Task: estimate the hybrid DFT (HSE06) result for the silver ruthenium vanadium fluoride Ag8RuV7F48 (R-3).
Answer: computed E_gap 2.1 eV

Task: estimate the DFT (r2SCAN) result for the magnesium hafnium germanide MgHf15Ge16 (Cm).
Answer: shear modulus μ 64 GPa and Young's modulus 164 GPa

Task: estimate the DFT (r2SCAN) result for ZrCuSiAs-type LaZnAsO (P4/nmm).
Answer: density 6.44 g/cm^3, energy relative to competing phases -132 meV per atom and cohesive energy (E_coh) 4.86 eV per atom

Q: What does r²SCAN, against HSE06's band edges give for an Y dopant on a Zr site in ferroelectric orthorhombic ZrO2?
A: The acceptor CTL w.r.t. VBM is 0.73 eV and the depth ΔE of the deepest defect level from the closer of Ec and Ev is 0.73 eV.

Q: What does DFT (r2SCAN) give for the bismuth scandium oxide BiScO3 (R3c)?
A: The formation energy per atom is -2.5 eV per atom.

Q: What does DFT (r2SCAN) give for the rubidium tantalum oxide Rb8Ta6O19 (R-3) (remark: no self-trapped carrier was found)?
A: The electron self-trapping energy is 0.00 eV.

Q: What does DFT (r2SCAN) give for the praseodymium palladium oxide PrPd3O4 (Pm-3n) (remark: 4f moments left out)?
A: The magnetic moment is 0.0 μB per atom.

Task: estimate the r²SCAN+U+rVV10 result for CoCrTeO6 (P21212).
Answer: magnetic moment 0.0 μB per atom

Task: estimate the DFT (r2SCAN) result for the scandium titanium oxide Sc2TiO5 (Cmcm).
Answer: compression modulus 176 GPa

Q: What does DFT (r2SCAN) give for Hf2Ni (I4/mcm)?
A: The formation energy per atom is -0.3 eV per atom.

Q: What does DFT (r2SCAN) give for the (110) surface of Cu2BeSnS4 (I-42m) (remark: may be polar)?
A: The surface energy σ is 0.6 J/m2.

Q: What does DFT (r2SCAN) give for the strontium ruthenium oxide Sr16Ru15O48 (P-1)?
A: The volume is 12 Å³/atom.